Computed values

Crystal, Symmetry, Case, Method, Remark, Length of the most stretched Ru–Al bond at 0% tensile strain [angstrom], Length of the most stretched Ru–Al bond at 1% tensile strain [angstrom], Length of the most stretched Ru–Al bond at 2.5% tensile strain [angstrom], Length of the most stretched Ru–Al bond at 5% tensile strain [angstrom], Length of the most stretched Ru–Al bond at 7.5% tensile strain [angstrom], Length of the most stretched Ru–Al bond at 10% tensile strain [angstrom]
RuAl, "Pm3̄m, #221", "under uniaxial tension along [111], all other stress components relaxed", r2SCAN, "run without spin, though a magnetic state lies lower at the highest stress", 2.582, 2.607, 2.646, 2.711, 2.775, 2.840
Ru2Al3, I4/mmm, "Os2Al3-type structure, in tension along [001], other stresses relaxed", r2SCAN, -, 2.854, 2.897, 2.963, 3.081, 3.206, 3.335